{"compound": "Lu2PoS2", "space_group": "Immm", "method": "r²SCAN shifted to the HSE06 gap + SOC", "n (E ∥ a, λ = 589 nm)": 3.71, "index of refraction along b at a wavelength of 589 nm": 2.71, "refractive index along the c axis at 589 nm": 3.35}
{"compound": "CrGeTe3", "space_group": "R-3", "method": "r²SCAN+rVV10 shifted to the HSE06 gap", "n⊥c (λ = 589 nm)": 4.44, "refractive index along the c axis at 589 nm": 3.59}
{"compound": "rubidium tin sulfide RbSnS4", "space_group": "P2_1/c", "method": "r²SCAN+rVV10 shifted to the HSE06 gap", "refractive index at 589 nm at 20° to the c axis": 2.26, "refractive index at 589 nm in a direction 42° from the a axis": 2.42, "index of refraction along b at a wavelength of 589 nm": 2.52}
{"compound": "Cs2ZrAs2", "space_group": "Ibam", "method": "r²SCAN+rVV10 shifted to the HSE06 gap", "n (E ∥ a, λ = 589 nm)": 2.67, "index of refraction along b at a wavelength of 589 nm": 2.76, "refractive index along the c axis at 589 nm": 1.93}
{"compound": "rubidium scandium uranium sulfide Rb3Sc3US8", "space_group": "R-3m", "method": "r²SCAN+rVV10 shifted to the HSE06 gap", "n⊥c (λ = 589 nm)": 2.39, "refractive index along the c axis at 589 nm": 2.13}
{"compound": "strontium zirconium nitride SrZrN2", "space_group": "I-42d", "method": "r²SCAN shifted to the HSE06 gap", "n⊥c (λ = 589 nm)": 2.53, "refractive index along the c axis at 589 nm": 2.45}
{"compound": "rubidium neptunium plutonium sulfide Rb4Np3PuS8", "space_group": "R-3m", "method": "r²SCAN+rVV10 shifted to the HSE06 gap", "n⊥c (λ = 589 nm)": 3.16, "refractive index along the c axis at 589 nm": 2.21}
{"compound": "rubidium manganese tin sulfide Rb2MnSnS4", "space_group": "I-4", "method": "r²SCAN+rVV10 shifted to the HSE06 gap", "n⊥c (λ = 589 nm)": 2.27, "refractive index along the c axis at 589 nm": 2.12}